DFT results

With RPBE + harmonic transition-state theory on rescaled r2SCAN geometries and vibrations, we obtain for diffusion of interstitial S in VSi2 in No. 180 (on the way S takes a site of Si and pushes that atom out, in the slowest direction, along [001]) (remark: not checked against measurements; an unconverged hop may be higher; most of the impurity would be trapped at vacancies, so a measured diffusivity would be lower; reaching this path from the most stable site may cost more) a log10 of the diffusion coefficient in m²/s at 100 °C of -14.2, a log10 of the diffusion coefficient in m²/s at 400 °C of -10.6, a log10 of the diffusion coefficient in m²/s at 800 °C of -9.0, an activation energy for diffusion from the Arrhenius slope at 400 °C of 0.59 eV and a log10 of the diffusion pre-exponential factor D0 (m²/s) at 400 °C of -6.2.
Calculations on diffusion of interstitial He in TiAlN2 in No. 141 (in the fastest direction, along [001]) with RPBE + harmonic transition-state theory on rescaled r2SCAN geometries and vibrations (remark: not checked against measurements; most of the impurity would be trapped at vacancies, so a measured diffusivity would be lower) yield a log10 of the diffusion coefficient in m²/s at 100 °C of -9.5, a log10 of the diffusion coefficient in m²/s at 400 °C of -8.3, a log10 of the diffusion coefficient in m²/s at 800 °C of -7.7, an activation energy for diffusion from the Arrhenius slope at 400 °C of 0.21 eV and a log10 of the diffusion pre-exponential factor D0 (m²/s) at 400 °C of -6.7.